Computed values

We ran HSE06 on r2SCAN geometries on an In atom (bonded to 6 O; 3.37 Å from the defect) at interstitial H (charge +1; as a hydroxyl; nearest metals Zn at 2.4 Å, Zn at 2.5 Å, Zn at 2.6 Å, Zn at 2.7 Å and In at 2.7 Å) in indium zinc oxide (amorphous, 1 In per 2 Zn) (remark: such values missed their lab check, which had only other elements; a learned potential made the glass) and found that its ¹¹⁵In NQCC (C_Q) is 285 MHz.